Calculated properties

Na6SbBi (P-6m2) / PBE0 / calculated E_g^dir: 1.213 eV
yttrium nitride YN (P4/nmm) / WC / E − E_rocksalt: 505.7 meV/atom
HfSnSiGeTe8, sheet / DFT (r2SCAN) (remark: doubtful: it includes the strain energy of another functional's geometry) / formation enthalpy: -0.26 eV per atom
Al2CS (R3m), uniaxial [11-20] strain of +2%, laterally clamped / PBE0 / calculated E_g^dir: 3.338 eV